Calculated properties

cubic NbW2Mo [No. 216], Ta_{W} (next to 4 Mo and 4 W), 1 in every 16 substituted by HSE06 (remark: doubtful) → density of states within about 0.4 eV of the Fermi level 0.414 states/eV per atom